## LaNi2Ga intermetallic (R-3m)
HSEsol results
density of states N(E) averaged over approximately E_F ± 0.2 eV: 0.574 states/eV per atom
mean carrier speed at the Fermi energy: 5.094 10⁵ m/s

## SrPdAuAs2 (strontium palladium gold arsenide) (P4/nmm), (100) surface plane, thickness t = 4.5 Å
HSE results
remark: doubtful
density of states N(E) averaged over approximately E_F ± 0.2 eV: 0.275 states/eV per atom

## Hf2RuSi2 (P4/mbm), (100) surface, 12.5 Å film
HSE results
density of states N(E) averaged over approximately E_F ± 0.2 eV: 0.404 states/eV per atom

## NiAgIn2 intermetallic (Imm2), (010) surface plane, thickness t = 10.8 Å
optB86b-vdW results
remark: doubtful: the cell's symmetry or starting geometry may have kept it from a lower structure
density of states N(E) averaged over approximately E_F ± 0.2 eV: 0.457 states/eV per atom

## TiMo3, (010) film, about 9 Å thick ({110} on the underlying cubic axes)
GGA-PBEsol results
density of states N(E) averaged over approximately E_F ± 0.2 eV: 1.007 states/eV per atom

## MnAuAg intermetallic (I4mm), (110) surface plane, thickness t = 7.1 Å
r2SCAN+rVV10 results
density of states N(E) averaged over approximately E_F ± 0.2 eV: 0.469 states/eV per atom
spin polarization P close to the Fermi level: -20.52 %
largest atomic spin magnetic moment: 4.453 Bohr magnetons

## Fe2ZnAl intermetallic (I-4m2)
mBEEF results
density of states N(E) averaged over approximately E_F ± 0.2 eV: 0.562 states/eV per atom
mean carrier speed at the Fermi energy: 3.980 10⁵ m/s
spin polarization P close to the Fermi level: -50.68 %
largest atomic spin magnetic moment: 2.582 Bohr magnetons

## Tb2BiO2 (terbium bismuth oxide) (I4/mmm), (101) surface plane, thickness t = 3.7 Å
BEEF-vdW results
density of states N(E) averaged over approximately E_F ± 0.2 eV: 1.648 states/eV per atom
spin polarization P close to the Fermi level: -78.09 %
largest atomic spin magnetic moment: 5.720 Bohr magnetons

## Ti3In intermetallic (Pm-3m), (111) surface plane, thickness t = 7.1 Å
GGA-PBEsol results
density of states N(E) averaged over approximately E_F ± 0.2 eV: 2.089 states/eV per atom

## Ni2As (Fm-3m), (111) surface, 9.3 Å film
SOGGA results
density of states N(E) averaged over approximately E_F ± 0.2 eV: 0.797 states/eV per atom

## WCr intermetallic (Pm-3m), (110) surface plane, thickness t = 4.2 Å
r²SCAN results
density of states N(E) averaged over approximately E_F ± 0.2 eV: 1.200 states/eV per atom

## CaAg2Ga intermetallic (Pnma), (100) surface plane, thickness t = 11.6 Å
LDA results
remark: doubtful
density of states N(E) averaged over approximately E_F ± 0.2 eV: 0.399 states/eV per atom

## ThPo2Br2 (C2/m), (001) surface, 20.2 Å film
BEEF-vdW results
density of states N(E) averaged over approximately E_F ± 0.2 eV: 0.213 states/eV per atom

## Sc3Se2S(100) slab (Immm), thickness t = 3.7 Å
r2SCAN+SOC results
density of states N(E) averaged over approximately E_F ± 0.2 eV: 0.675 states/eV per atom

## Y6BiSe5 (yttrium bismuth selenide) (C2/m), (010) surface plane, thickness t = 18.4 Å
HISS results
density of states N(E) averaged over approximately E_F ± 0.2 eV: 0.357 states/eV per atom

## Nb2W3Mo4 intermetallic (P-3m1), (0001) surface plane, thickness t = 16.6 Å
GGA-PBEsol results
density of states N(E) averaged over approximately E_F ± 0.2 eV: 0.659 states/eV per atom